Computed values

[r2SCAN + spin-orbit coupling] AuTe2I (Pmma) (remark: The undoped crystal's own electrons and holes change the coefficient by 10 μV/K or more up to 10²⁰ per cm³ at 300 K, up to 10²⁰ at 600 K and up to 10²⁰ at 900 K, and the second set's often at heavier doping and lower temperature too. Those values hang on the overlap, and on giving electrons and holes the same relaxation time. r2SCAN can close a real gap. HSE06 gives these bands no gap): thermoelectric power of the undoped crystal at 300 K = 1 μV K⁻¹, thermoelectric power of the undoped crystal at 600 K = 6 μV K⁻¹, thermoelectric power of the undoped crystal at 900 K = 10 μV K⁻¹
[HSE06 + spin-orbit coupling] LaIrGe3 (I4mm): undoped a-axis Seebeck coefficient at 300 K = -1 μV K⁻¹, undoped a-axis Seebeck coefficient at 600 K = -2 μV K⁻¹, undoped a-axis Seebeck coefficient at 900 K = -4 μV K⁻¹, Seebeck tensor component Scc at 300 K without doping = 4 μV K⁻¹, Seebeck tensor component Scc at 600 K without doping = 8 μV K⁻¹, Seebeck tensor component Scc at 900 K without doping = 12 μV K⁻¹